Compound	Space group	Theory	Mass density [g cm⁻³]	Mean nearest-neighbor separation [Å]	a-axis lattice constant [Å]	Unit cell dimension c [Å]	Hf-site bond distance averaged over the first neighbor shell [Å]
Ba₂Zr₂Hf₃O₁₂	R3̄	DFT (PBEsol)	7.492	2.110	5.561	29.41	2.058